* thermal ALD of CuAl2 on Al-terminated θ-CuAl2(001) from Cu(hfac)2, then Al(CH3)3, doses: 10 Pa for 2 s then 100 Pa for 10 s, with 5 s purges, hfac: hexafluoroacetylacetonate: a mean-field microkinetic model on optB88-vdW//rev-vdW-DF2 (worse than guessing on published processes) (remark: this model missed its lab check; the precursor already loosens a ligand as it lands; the model has no sink for the precursor's carbon, so any that stays limits growth; saturation is unsure, as dense layers rebuild the surface; no growth of CuAl2, with solid C favoured; that may be false, as this functional puts deposition too far uphill) net growth per cycle of aluminum at a deposition temperature of 300 °C 0.00 atoms/nm², net growth per cycle of copper at a deposition temperature of 300 °C 0.00 atoms/nm²
* two-atom system of uncharged B and La in free space, lowest electronic state found, spin-unrestricted: scalar-relativistic r²SCAN net unpaired electron count at an internuclear distance of 0.6 Å 2, net unpaired electron count at an internuclear distance of 0.7 Å 0.00, net unpaired electron count at an internuclear distance of 0.8 Å 0.00, net unpaired electron count at an internuclear distance of 0.9 Å 0.00, net unpaired electron count at an internuclear distance of 1 Å 0.00, net unpaired electron count at an internuclear distance of 1.1 Å 0.00
* amorphous In-Ga-Zn oxide (In:Ga:Zn = 3:2:1), O atom (bonded to 2 In and 1 Ga; 2.78 Å from the defect) at an O vacancy holding two H (charge +2; as one H on metal and a hydroxyl; the missing O was bonded to 2 In, 1 Ga and 1 Zn; nearest metals Ga at 1.9 Å, Zn at 2.4 Å, In at 2.7 Å, In at 3.0 Å and In at 3.7 Å): DFT-r2SCAN (remark: not checked against measurements; a learned potential made the glass; without the cell's charged background, about 0.2 eV higher per unit of positive charge; with the core hole its sign may differ) initial-state ΔBE(O 1s) vs. the O mean in the defect-free film 0.34 eV, initial-state ΔBE(O 1s) vs. the same atom without the defect 0.00 eV
* alpha-quartz SiO2 [P3221], Pd on Si's site, in its lowest form at each charge: DFT-r2SCAN (remark: not checked against measurements) relaxation volume for q = +1, E_F at the VBM -0.2 Å3, relaxation volume for q = +1, E_F at the CBM 14.8 Å3
* initially clean Ru(0001) surface with H at a coverage of 5.3 × 10¹⁴ cm⁻², recoil ejection of H from the surface, kick along the outward normal to the H atom, which has 3 H-Ru bonds to the surface and is outermost, 0.76 nm² cell at 0 K, one trajectory after a recoil of 3.034 eV: r²SCAN molecular dynamics E_⊥(H) at t = 2.3 fs 2.47 eV, E_⊥(H) at t = 5.06 fs 1.41 eV, E_⊥(H) at t = 9.04 fs 0.56 eV, E_⊥(H) at t = 14.02 fs 0.28 eV
* the C54 TiSi2(001) / 3.4 O atoms per nm² / C54 TiSi2(001) junction, listed from the bottom up, close-packed rows parallel, with a the shortest axis and c the longest: PBEsol + Landauer transport (remark: the same calculation in r2SCAN missed its lab check on sharp joins of pure metals; an idealized interface) RA product 1.23 fΩ m², average probability of electron reflection 39.8 %, Landauer–Büttiker conductance per unit area 0.3237 ×10¹⁵ S/m²
* gas-phase electron–SnBr2I collision process yielding the SnBr2⁺ fragment ion, a neutral I atom and 2 free electrons: CCSD(T)//ωB97X-D3(BJ) (remark: not checked against measurements) thermochemical reaction threshold ΔE(0 K) 10.31 eV
* orthorhombic antipolar HfO2 (space group No. 61, Pbca) containing cerium on 3.12% of its cation sites, stress-free, one quasi-random Hf31CeO64 cell: r²SCAN+rVV10 average Bader charge of Ce 2.41 e, average Bader charge of Hf 2.73 e, average Bader charge of O -1.36 e
* the gas-phase reaction Co(SiH3)(CO)4 → Co(CO)4 + SiH3: PBE0-D3(BJ) interatomic distance from cobalt to the silicon atom of the leaving ligand in the reactant 2.325 angstrom, total Wiberg-Mayer bond order to the leaving ligand 0.50, relaxed force constant of the dissociating bond 141 N/m, Bader fragment charge of the leaving ligand before dissociation 0.28 e, non-ZPE-corrected dissociation energy to fragments in their unrelaxed geometries 247 kJ mol⁻¹
* ZrO2 [P42/nmc], Pd on Zr's site, with the pure elements as reservoirs: DFT-HSE06 (remark: an unsure finite-size correction; a hybrid suits this metal reservoir poorly; not checked against measurements) formation energy in the +6 charge state with the Fermi level at the valence band maximum 4.69 eV
* aqueous cleavage of the Si-Ge bond of Si(OSiH3)(GeH3)2-GeH3 (a cluster model of SiGe under its native oxide) by water, 3 further explicit waters, in pure water, direct path with no adduct: r²SCAN-D4/SMD//B3LYP-D4 (remark: this method missed its lab check; the change with temperature is unreliable; ωB97M-V's barriers for Ge and SiGe are far above those from measured etch rates) common logarithm of the transition-state theory (TST) rate per bond per second in pure water at 80 °C -0.1, common logarithm of the transition-state theory (TST) rate per bond per second in pure water at 160 °C 0.8
* two-atom system of uncharged Ga and Sn in free space, lowest electronic state found, relative to the separate atoms: scalar-relativistic ωB97M-V (remark: not checked against measurements) pair potential V(r) at r = 2.2 Å -0.878 eV, pair potential V(r) at r = 2.4 Å -1.643 eV
* Si–N bond cleavage in the silicon nitride cluster model Si(NH2)2(OH)-NHSiH3 by HF with HCl in aqueous solution, 3 further explicit waters, etchant at 1 mol/L, its parts already together, associative path: ωB97M-V/SMD//B3LYP-D4 (remark: this method missed its lab check) ΔG(separated reactants → reactant complex) at 25 °C -25.0 kJ mol⁻¹, relative Gibbs energy of TS1 (Si-F formation, 25 °C, separated reactants taken as zero) -14.0 kJ mol⁻¹, G_rel of the 1st intermediate (adduct, T = 25 °C, referenced to separated reactants) -111.2 kJ mol⁻¹, Gibbs free energy change from the separated reactants to the second intermediate, an adduct, at 25 °C -98.1 kJ mol⁻¹, Int3 adduct free energy vs. free reactants (25 °C) -74.7 kJ mol⁻¹, Gibbs free energy of the fourth transition state (2 H transfers) relative to the separated reactants at 25 °C -66.0 kJ mol⁻¹
* CH3O adlayer on Al-terminated Al3Ta(110), 1.4 nm² cell: rev-vdW-DF2 φ (coverage 0.7 nm⁻²) 3.82 eV, Δq_Bader per adsorbate (mean, negative for electron gain) at 0.7 nm⁻² -0.97 e, φ (coverage 2.9 nm⁻²) 3.37 eV, Δq_Bader per adsorbate (mean, negative for electron gain) at 2.9 nm⁻² -0.96 e, φ (coverage 4.3 nm⁻²) 3.09 eV, Δq_Bader per adsorbate (mean, negative for electron gain) at 4.3 nm⁻² -0.96 e
* Hf0.5Zr0.5O2:Ge (Pca2₁, Ge on 6.25% of cation sites), clamped to the polar phase's (001) plane at 0% biaxial strain, in its own lowest orientation, one quasi-random Hf15Zr15Ge2O64 cell: r²SCAN+rVV10 cell volume per cation 33.44 Å3, half the trace of the in-plane stress tensor (tensile positive) 0.1 GPa
* a-InGaZnO4 cooled at a rate of 270 × 10¹² K/s, Ga atom (bonded to 4 O; 3.91 Å from the defect) at an O vacancy (charge 0; the missing O was bonded to 2 In and 1 Ga; nearest metals In at 1.0 Å, In at 2.2 Å, Ga at 2.9 Å, Ga at 3.4 Å and Zn at 3.7 Å): LAK on r²SCAN geometries (remark: such values missed their lab check; a learned potential made the glass; the structure isn't a minimum in HSE06) ⁷¹Ga quadrupole coupling C_Q (eQV_zz/h) 24.1 MHz
* gas-phase electron–ZnFCl collision process yielding the ZnF⁺ fragment ion, a neutral Cl atom and 2 free electrons: ωB97M-V//ωB97X-D3(BJ) (remark: not checked against measurements) thermochemical reaction threshold ΔE(0 K) 13.78 eV
* bare Cu(111) slab, reaction BuCHCH2 → C6H11* + H* (by C-H scission; BuCHCH2 = 1-hexene), 0.88 nm² cell, gas at 10 Pa: transition-state theory on optB88-vdW//r²SCAN+rVV10 (remark: r2SCAN+rVV10 missed its lab check on sticking probabilities; assumes that the H is carried off) log10 of the net rate per site in s⁻¹ at 150 °C, ignoring competing reactions -3.2, log10 of the net rate per site in s⁻¹ at 250 °C, ignoring competing reactions -2.7, log10 of the net rate per site in s⁻¹ at 350 °C, ignoring competing reactions -2.3, log10 of the net rate per site in s⁻¹ at 450 °C, ignoring competing reactions -2.0
* a shorted capacitor of polar (Pca21) ZrO2 (111) between N-ended MoN(0001) electrodes, 6 cation planes thick, NiAs-type MoN strained to fit the film, abrupt single-domain model, polarization counted from cubic fluorite: r²SCAN+rVV10 (remark: this method missed its lab check; an electrode reconstructed; includes any change in the interface's bonding) change in electron barrier height on polarisation reversal (pointing away from the electrode minus towards it) 0.31 eV, n-type SBH difference between polarization states (away from minus toward the electrode, scaled to large film thickness) 0.40 eV, effective screening length of the electrodes 0.056 angstrom
* amorphous Si3N4 with 4.3 NH2 and 4.3 NH per nm², reaction N-H* + Hf(OtBu)4 → N-Hf(OtBu)3* + tBuOH (Hf(OtBu)4 = tetrakis(tert-butoxo)hafnium) at a full inhibitor layer of butanal (bound by butanal → C4H8O*; 0.9 per nm²), 1.16 nm² cell: ωB97M-V//r²SCAN+rVV10 (remark: not checked against measurements; its edge-sharing tetrahedra may be unusually reactive; one patch of a glass that a learned potential made; the separated products may be too high; the slab has a lower form) net reaction energy with reactants and products at infinite separation -0.80 eV
* the reaction NH2* → NH* + H* on Ni/Si-terminated NiSi(010) (axes b < a < c): r²SCAN+rVV10//rev-vdW-DF2 (remark: the same calculation in rev-vdW-DF2 missed its lab check) transition-state energy relative to the adsorbed reactant 1.17 eV
* two-atom system of uncharged N and V in free space, lowest electronic state found, relative to the separate atoms: scalar-relativistic r²SCAN (remark: not checked against measurements) pair potential V(r) at r = 0.35 Å 981.4 eV, pair potential V(r) at r = 0.4 Å 710.0 eV, pair potential V(r) at r = 0.45 Å 524.5 eV, pair potential V(r) at r = 0.5 Å 386.9 eV, pair potential V(r) at r = 0.6 Å 207.9 eV
* wurtzite CdSe [P63mc], As on Se's site, with the pure elements as reservoirs: r²SCAN+rVV10 with HSE06 band edges (remark: not checked against measurements) formation energy with the Fermi level at midgap 2.19 eV, favoured charge state with the Fermi energy at the middle of the band gap -1 e
* HCOO(a) → HCO(a) + O(a) on the Ir(111) facet: optB88-vdW//rev-vdW-DF2 (remark: not checked against measurements) ΔE of reaction with adsorbates at infinite separation 0.50 eV
* diamond cubic silicon, nitrogen–tin complex (N_{Si}–Sn_{Si}), charge 0, spin 1/2, about C3v symmetry: PBEsol on HSE06 geometries total nitrogen spin population 0.10 electrons, total silicon spin population 0.63 electrons, total tin spin population 0.27 electrons
* periclase (magnesia), barium at the magnesium position, neutral, 1e20 defects/cm³, 300 K, relaxation-time approximation: HSE06 (partly with r²SCAN force constants) + T-matrix and Boltzmann transport (remark: the same calculation in r2SCAN missed its lab check) phonon frequency at 50% thermal conductivity accumulation 6.2 THz, phonon mean-free-path threshold below which 50% of heat conduction occurs 21 nm
* gaseous GaH, name: gallium monohydride: binary-encounter-Bethe (BEB) theory on Hartree-Fock orbitals with an ωB97M-V threshold (remark: not checked against measurements) total electron ionization (EI) cross-section maximum 4.26 Å², incident electron energy at maximum ionization cross section 56 eV
* O vacancy close to the interface between SiO2 and 4H-SiC(11-20), 1.7 Å into the amorphous SiO2 from interface 2, at a site bonded to 2 Si: DFT-r2SCAN (remark: one site in one model; one charge is only metastable; the carrier is trapped on other atoms nearby; the defect moves or rebonds away from this site; the same calculation in HSE06 missed its lab check) ε(-1/-2) − E_VBM, 4H-SiC 3.32 eV
* aqueous conversion of [Ru(OH)4(H2O)2] (octahedral, triplet) to [Ru(OH)4(H2O)2] (octahedral, singlet): ωB97M-V/SMD//B3LYP-D4 with no outer waters (remark: not checked against measurements) standard-state Gibbs free energy change (25 °C) 23.1 kJ mol⁻¹
* amorphous Ga-Zn-O with Ga:Zn = 1:5, O atom (bonded to 1 Ga and 2 Zn; 3.76 Å from the defect) at interstitial H (charge -1; as a hydroxyl; nearest metals Zn at 2.2 Å, Ga at 2.3 Å, Zn at 2.5 Å, Zn at 2.6 Å and Zn at 2.7 Å): DFT-r2SCAN (remark: such values missed their lab check; a learned potential made the glass; metals trap two of the electrons, and in HSE06 such forms are almost never as stable as charge +1; includes a lasting rearrangement of the glass) ¹⁷O quadrupole coupling C_Q (eQV_zz/h) 2.48 MHz, electric-field-gradient (EFG) asymmetry η 0.86
* BaRh2B2 [I4/mmm], r2SCAN structure: r²SCAN+SOC ballistic conductance per unit area across the (001) plane 0.182 ×10¹⁵ S/m², ballistic conductance per unit area across the (100) plane 0.271 ×10¹⁵ S/m², ballistic conductance per unit area across the (110) plane 0.300 ×10¹⁵ S/m², ballistic conductance per unit area across the (101) plane 0.267 ×10¹⁵ S/m², ballistic conductance per unit area across the (111) plane 0.296 ×10¹⁵ S/m²
* bixbyite In2O3 [Ia-3], interstitial F next to interstitial H, charge +1, spin 1/2, about C1 symmetry, nucleus: In with 5 O at 2.10 to 2.21 Å and 1 F at 2.14 Å, 4.38 Å from the atom with the most spin: DD-PBE0 on HSE06 geometries (remark: the defect's images may have set the spin's place; the isotropic part lacks core polarization) A_iso(¹¹⁵In) -140 MHz, anisotropic ¹¹⁵In hyperfine interaction constant b (A∥ = a + 2b) 5.04 MHz